Calculated properties

ordered Hf0.5Zr0.5Br4 [No. 3] was studied in optB88-vdW, where its heat of formation equals -1.79 eV per atom.
HfZr2Co6Sn3 [No. 71] was studied in r2SCAN, where its heat of formation equals -0.41 eV per atom.
Ca3W2O9 [R-3m] was studied in r2SCAN, where its heat of formation equals -2.83 eV per atom.
CuGaGe [No. 216] was studied in HISS, where its calculated VBM–CBM gap equals 0.00 eV.
Within MACE-MPA-0 (machine-learned potential), Co3Pt [Pm-3m] is found to have a B_0 of 216 GPa.
Within SevenNet-0 (machine-learned potential), Z-phase NbCrN (applied [100]–[001] shear of +1.5%) is found to have a softest optical mode frequency at q = 0 (negative if unstable) of 76.97 1/cm.
Au2NiSn [No. 123] was studied in MS-B86bl, where its heat of formation equals -0.03 eV per atom.
Within PET-OMAD-S (machine-learned potential), AlB4N5 [No. 160] (at 20 GPa) is found to have an atomic volume of 6.4 Å³ per atom.